Crystal  Symmetry  System  Functional  Remark  Result
AuPS4  I-4  -  r²SCAN  -  bulk modulus B 26 GPa
marcasite-type RuSb2  Pnnm  -2.4% biaxial strain in the (001) plane  PBE  -  longest Ru–X distance (X = first-shell neighbor) 2.647 Å; relative change in the (001) interplanar spacing 1.509 %
K2PtC2  P-3m1  -  HSE06@PBE  -  calculated lowest direct bandgap 1.695 eV
ZrNbCl6  Fm-3m, No. 225  -  PBE  -  D(E) averaged from about 0.2 eV below to about 0.2 eV above E_F 0.640 states/eV per atom; Hill shear modulus 25.71 GPa; isotropic Young's modulus in the Voigt–Reuss–Hill (VRH) scheme 66.95 GPa; stiffness matrix element C11 138.9 GPa; stiffness matrix element C12 15.11 GPa; stiffness matrix element C44 12.92 GPa
PbSbAsO6  P312, No. 149  ε_biax = +2% in the (0001) plane  WC  -  total energy per atom referenced to zero strain 9.528 meV per atom; mean in-plane normal stress in the tension-positive convention 5.422 GPa
Ta4WTiC6  C2/m, No. 12  ε_biax = +1.2% in the (100) plane  PET-MAD-S 1.6 (machine-learned potential)  -  V/N 10.9 Å³ per atom
RuCo2Cu  Imm2, No. 44  -  LDA  -  calculated band-gap energy 0.00 eV
RbLiTa2O6  R32, No. 155  -  PBE  doubtful: it includes the strain energy of another functional's geometry  heat of formation -2.56 eV atom⁻¹